Computed values

According to r2SCAN+rVV10, an orthorhombic (Pca2_1) ZrO₂(001) ferroelectric capacitor with Ti-terminated TiN(111) electrodes at zero bias (8 cation planes thick, rock-salt TiN strained to fit the film, abrupt single-domain model, polarization counted from cubic fluorite, with 1/2 O removed and 1/2 N added for each outermost cation at its top interface, polarized toward the top interface, at the interface that the polarization points away from) (remark: not checked against measurements) has a surface density of contacts between the film's O and the electrode's Ti of 22.5 per nm², a closest O(film)···Ti(electrode) contact of 2.08 angstrom, an average O(film)–Ti(electrode) bond length of 2.15 angstrom, a surface density of contacts between the film's Zr and the electrode's Ti of 26.3 per nm², a closest Zr(film)···Ti(electrode) contact of 2.89 angstrom and an average Zr(film)–Ti(electrode) bond length of 3.45 angstrom.
According to r2SCAN+rVV10, an orthorhombic (Pca2_1) Hf₀.₅Zr₀.₅O₂(001) ferroelectric capacitor with N-terminated TiN(111) electrodes at zero bias (10 cation planes thick, ordered alloy, rock-salt TiN strained to fit the film, abrupt single-domain model, polarization counted from cubic fluorite, at the interface that the polarization points toward) (remark: not checked against measurements; an electrode reconstructed; the film reconstructed here) has a surface density of contacts between the film's O and the electrode's Ti of 1.3 per nm², a closest O(film)···Ti(electrode) contact of 1.99 angstrom, an average O(film)–Ti(electrode) bond length of 1.99 angstrom, a surface density of contacts between the film's Hf and the electrode's N of 6.3 per nm², a closest Hf(film)···N(electrode) contact of 2.27 angstrom and an average Hf(film)–N(electrode) bond length of 2.57 angstrom.